According to PBEsol, cubic Mg₂Pb [Fm-3m] (cell parameters taken from Mg₂Sn) has a bulk modulus K of 47 GPa. In experiments on unstrained Mg2Pb (Fm-3m), the bulk modulus is 38.6 GPa (Voigt average from measured stiffnesses).
According to PBEsol, TiMnSi2 [Pmn21] has a total magnetic moment per atom of 0.23 μB/atom.
According to PBEsol, monoclinic TaVS₅ [P2₁/m] has an electron effective mass m* of 1.48 mₑ.
At the optB88-vdW level, cubic Co₅C₈ [F-43m] (remark: doubtful: it includes the strain energy of another functional's geometry) shows a formation energy from the elements of 1.15 eV/atom.